First-principles data

Crystal	Symmetry	Case	experimental value	Method	Remark	Result
(10-10)-oriented trigonal Pb3S2Se surface	No. 164	14.6 Å thick film	-	TPSS	-	electron affinity 3.9 eV
monoclinic HfSi2N4	No. 6	neutral N-site vacancy (site 2 of 8), 28 atoms per supercell	-	LDA	doubtful	total spin moment m_s of the cell 0.119 Bohr magnetons; maximum atom-resolved spin moment 0.022 Bohr magnetons
AlB2-type hafnium diboride	-	neutral interstitial H, Hf-rich environment, 24 atoms per supercell	-	GGA-PBEsol	-	energy of formation 1.6 eV
(0 1 0)-oriented orthorhombic magnesium orthostannate surface	No. 55	4.9 Å thick film	-	PBE0@PBE	-	calculated E_g (direct) 5.661 eV
(1 0 0)-oriented orthorhombic ordered In0.4Ga0.2Al0.4Sb surface	No. 44	6.8 Å thick film	-	GGA-PBE	-	calculated E_gap 0.3 eV
(11-20)-oriented trigonal MgCdZnO3 surface	No. 156	8.3 Å thick film	-	GGA-PBEsol	-	average distance from each atom to its closest neighbor 1.960 Å; film thickness t from the outermost nuclear positions 7.205 Å; minimum distance between any two atoms 1.842 Å
(0 1 0)-oriented orthorhombic TiVO4 surface	No. 65	13.0 Å thick film	-	GGA-PBEsol	-	vacuum work function 5.3 eV
InAlO3	R3m	neutral In interstitial, 35-atom cell	-	GGA-PBE	doubtful: the moment doesn't fit the electron count, so bands are partly filled on this k-mesh	total spin moment m_s of the cell 0.855 Bohr magnetons; maximum atom-resolved spin moment 0.051 Bohr magnetons
η-Hf3N2	No. 166	-	-	optB88-vdW	-	DOS within ~0.4 eV of E_F 0.366 states/eV per atom
(11-20)-oriented ferroelectric lithium tantalate surface	-	10.3 Å thick film	-	vdW-DF-C09	-	ionization potential (IP) 6.8 eV
monoclinic ordered GaP0.2As0.8	No. 8	-	GaP0.2As0.8 (alloy, F-43m): band gap = 1.67 eV (polycrystal, 1e+17 carriers per cm³, 300 K, direct, electroreflectance)	r²SCAN	-	calculated maximum bandgap in the neighbourhood of the Fermi energy 1.213 eV; calculated energy gap between occupied and unoccupied states 1.213 eV
rhombohedral SnBiSbTe4	No. 160	two-dimensional (2D) nanosheet, 1 ML	-	rev-vdW-DF2	-	electron affinity 4.5 eV
(10-10)-oriented C14 YOs2 surface	-	9.1 Å thick film	-	vdW-DF	-	vacuum work function 2.6 eV
monoclinic ordered Sn0.5Ge0.5Sb2Se4	No. 8	two-dimensional (2D) nanosheet, 1 ML	-	PBE+D3(BJ)	doubtful	ionization potential (IP) 5.5 eV
α-MoCl3	C2/m	neutral Mo interstitial, 32-atom cell	-	HSE06@PBE	doubtful	calculated maximum bandgap in the neighbourhood of the Fermi energy 0.930 eV
cinnabar-type cadmium telluride	-	Cd-site Mn, 8.33% Mn substitution	-	r2SCAN+rVV10	-	total spin moment m_s of the cell 5 Bohr magnetons; maximum atom-resolved spin moment 4.356 Bohr magnetons
(1 0 0)-oriented monoclinic GaAl5 surface	No. 12	18.1 Å thick film	-	GGA-PBEsol	-	surface energy per unit area 1.1 J/m^2
RuCuAl4	R-3m	-	-	GGA-PBEsol	-	unit-cell edge length a 4.076 Å; unit-cell edge length c 20.30 Å
(11-20)-oriented hexagonal PtAs surface	No. 194	5.8 Å thick film	-	PET-MAD-S 1.6 (machine-learned potential)	-	surface energy per unit area 0.8 J/m^2
monoclinic ordered W0.5Mo0.5S1.25Se0.75	No. 6	-	-	PBE+D3(BJ)	-	unit-cell edge length a 5.531 Å; unit-cell edge length b 3.199 Å; unit-cell edge length c 12.43 Å
trigonal NaLi2Cu3Cl6	No. 157	-	-	GGA-PBE	doubtful	average ε_∞ 3.401
(11-20)-oriented rhombohedral ordered Mg0.5Hg0.5Te surface	No. 160	4.6 Å thick film	-	HSE06@PBE	-	electron affinity 3.3 eV
SnPtSe4	-	two-dimensional (2D) nanosheet	-	r²SCAN	-	formation energy from the elements -0.4 eV/atom
trigonal ordered Sn0.25Ge0.375Si0.375	No. 156	Si-site Mn (site 3 of 3), 1 in every 12 substituted	-	GGA-PBE	doubtful: the moment doesn't fit the electron count, so bands are partly filled on this k-mesh	calculated energy gap between occupied and unoccupied states 0.000 eV
trigonal Mg3S2Se	No. 164	Se-site Te, 1 in every 4 substituted	-	WC	doubtful: it includes the strain energy of another functional's geometry	substitution energy 1.5 eV
monoclinic ordered HfSSe0.5Te0.5	No. 6	Hf-site Nb (next to 5 S and 1 Se), 1 in every 8 substituted	-	PBE+D3(BJ)	-	unit-cell edge length a 6.208 Å; unit-cell edge length b 3.546 Å; unit-cell edge length c 12.89 Å; mean dopant–neighbour distance over the 6 closest atoms 2.526 Å; change in cell volume per atom -2.023 %
(11-20)-oriented rhombohedral CSi3 surface	No. 160	6.8 Å thick film	-	GGA-PBEsol	-	vacuum work function 4.7 eV
orthorhombic ordered GeS0.5Se0.5	No. 31	neutral S-on-Se antisite defect, 32-atom host supercell, chemical potentials taken from the elemental phases	-	PET-OMat-S (machine-learned potential)	doubtful: it includes the strain energy of another functional's geometry	energy of formation -0.1 eV
trigonal ordered Hf0.5Zr0.5S2	No. 164	-	-	PBE+D3(BJ)	-	calculated E_gap 0.7 eV
M'-yttrium tantalate	No. 13	neutral Y-on-Ta antisite defect, 24 atoms per supercell	-	GGA-PBEsol	doubtful	total spin moment m_s of the cell 2 Bohr magnetons
PtPdSi	I-4m2	neutral Pd-on-Pt antisite, 24-atom cell, from the pure elements	-	TPSS	doubtful: it includes the strain energy of another functional's geometry	energy of formation 0.2 eV
NiPt	-	(110)-oriented slab, roughly 12 Å in thickness, a {100} face of the cubic parent, outermost platinum substituted with copper	-	GGA-PBEsol	-	DOS within ~0.2 eV of E_F 1.517 states/eV per atom; spin polarization near E_F -62.75 %; maximum atom-resolved spin moment 0.763 Bohr magnetons